| formula | space group | case | method | remark | formation energy E_f [eV] |
|---|---|---|---|---|---|
| rhombohedral Ga₃Al₅P₂As₆ | R3m, rhombohedral | neutral interstitial H atom, 48-atom simulation cell, with respect to the elemental phases | GGA-PBEsol | - | 1.44 |
| monoclinic ScBi₂S₄Br | C2/m, monoclinic | neutral Bi monovacancy, 48-atom simulation cell, with respect to the elemental phases | OFR2 | doubtful: it includes the strain energy of another functional's geometry | 4.25 |
| tetragonal Sc₄Ru₃Co | I4/mmm, tetragonal | neutral Sc monovacancy, 32-atom simulation cell, with respect to the elemental phases | r2SCAN+rVV10+SOC | doubtful: it includes the strain energy of another functional's geometry | 5.29 |
| tetragonal TiTaSb | I4/mmm, tetragonal | neutral Ti monovacancy, 30-atom simulation cell, with respect to the elemental phases | PET-MAD-S 1.6 (machine-learned potential) | - | 0.89 |
| monoclinic Ba₄Ga₂O | P2₁/m, monoclinic | neutral Ga monovacancy (6-fold site), 28-atom simulation cell, with respect to the elemental phases | DFT-LDA | doubtful: it includes the strain energy of another functional's geometry | 1.42 |
| trigonal BaRhBiO₆ | P312, trigonal | neutral native Ba interstitial, 27-atom simulation cell, with respect to the elemental phases | vdW-DF2 | doubtful: it includes the strain energy of another functional's geometry | -4.08 |
| tetragonal La₂Rh₃AuGa₄ | P4̄m2, tetragonal | neutral Ga monovacancy (site 1 of 3), 30-atom simulation cell, with respect to the elemental phases | GGA-PBEsol | - | 1.51 |
| tetragonal HfTiRh₆ | P4/mmm, tetragonal | neutral Hf monovacancy, 32-atom simulation cell, with respect to the elemental phases | GGA-PBEsol | - | 5.55 |
| tetragonal Sr₅Si₂As | I4/mcm, tetragonal | neutral Sr monovacancy (8-fold site), 32-atom simulation cell, with respect to the elemental phases | r2SCAN+SOC | doubtful: it includes the strain energy of another functional's geometry | 1.27 |
| trigonal Sc₆Sn₂O | P3̄m1, trigonal | neutral Sc on the Sn site, 27-atom simulation cell, with respect to the elemental phases | AM05 | doubtful: it includes the strain energy of another functional's geometry | 2.24 |
| cubic Ba₂ZrTiO₆ | Fm3̄m, cubic | neutral native Ti interstitial, 30-atom simulation cell, with respect to the elemental phases | HSE | doubtful: it includes the strain energy of another functional's geometry | 4.91 |
| monoclinic BaTeSe₂ | C2/c, monoclinic | neutral Te on the Se site, 32-atom simulation cell, with respect to the elemental phases | GGA-PBEsol | - | 0.38 |